thermal ALD of NiSi with an allylcyclopentadienylnickel half-cycle followed by a Si2H6 half-cycle on Ni/Si-terminated NiSi(010), axis setting b < a < c (doses: 10 Pa for 2 s then 100 Pa for 10 s, with 5 s purges) was studied in a mean-field microkinetic model on optB88-vdW//rev-vdW-DF2 (worse than guessing on published processes) (remark: this model missed its lab check; growth from the precursor alone may be false; the precursor already loosens a ligand as it lands; the model has no sink for the precursor's carbon, so any that stays limits growth; saturation is unsure, as dense layers rebuild the surface; no growth of NiSi, with solid C favoured; that may be false, as this functional puts deposition too far uphill; a gap in growth may be false, as a full layer can jam in the model), where its net per-cycle Ni growth at 400 °C equals 0.00 atoms/nm² and its net per-cycle Si growth at 400 °C equals 0.00 atoms/nm².

the thermal NiAl ALD sequence Ni(CO)4/purge/Al(CH3CH(CH2)CH3)3/purge on Al/Ni-terminated NiAl(110) (doses: 10 Pa for 2 s then 100 Pa for 10 s, with 5 s purges) was studied in a mean-field microkinetic model on optB88-vdW//rev-vdW-DF2 (worse than guessing on published processes) (remark: this model missed its lab check; growth from the precursor alone may be false; the model has no sink for the precursor's carbon, so any that stays limits growth; unlimited, CVD-like growth from an endless supply of gas, off the film's composition, with solid C favoured), where its net per-cycle Ni growth at 100 °C equals 19 atoms/nm², its net per-cycle Ni growth at 200 °C equals 8200 atoms/nm², its net per-cycle Al growth at 300 °C equals 8.9 atoms/nm² and its net per-cycle Ni growth at 300 °C equals 32000 atoms/nm².

thermal NiCp(NO)/O3/H2 ALD of Ni on Ni(111) (doses: 10 Pa for 2 s then 100 Pa for 10 s then 100 Pa for 10 s, with 5 s purges) was studied in a mean-field microkinetic model on rev-vdW-DF2 (worse than guessing on published processes) (remark: this model missed its lab check; may miss an oxide, with no Hubbard U; the model has no sink for the precursor's carbon, so any that stays limits growth; self-limited growth), where its net per-cycle Ni growth at 200 °C equals 0.74 atoms/nm², its net per-cycle Ni growth at 300 °C equals 3.8 atoms/nm² and its net per-cycle Ni growth at 400 °C equals 4.0 atoms/nm².